Calculated properties

r2SCAN+rVV10 run on TlAg2InS4 in I-4, #82 finished: bulk modulus B0 = 60 GPa
r2SCAN run on Li4BeO3 in P-1, #2 finished: bulk modulus B0 = 88 GPa
r2SCAN run on Ba6ZnAl9 in P3m1, #156 finished: bulk modulus B0 = 35 GPa
r2SCAN+rVV10 run on SnV2I6 in P-31m finished: bulk modulus B0 = 18 GPa
r2SCAN+rVV10 run on BiGa(BO3)2 in C2, #5 finished: bulk modulus B0 = 40 GPa
r2SCAN+rVV10 run on LiMgBeInTe4 in I-4, #82 finished: bulk modulus B0 = 38 GPa
r2SCAN run on Cu2AuZn3 in Immm, #71 finished: bulk modulus B0 = 134 GPa
r2SCAN+rVV10 run on Mo4SiTe8 in F-43m finished: bulk modulus B0 = 73 GPa
r2SCAN run on InSbO4 in P21/c, #14 finished: bulk modulus B0 = 190 GPa
r2SCAN+rVV10 run on Sc2TeO6 in P321, #150 finished: bulk modulus B0 = 171 GPa
r2SCAN run on PrRu2Si2 in I4/mmm, #139 finished: bulk modulus B0 = 136 GPa
r2SCAN run on PtAlSi in Cmce, #64 finished: bulk modulus B0 = 170 GPa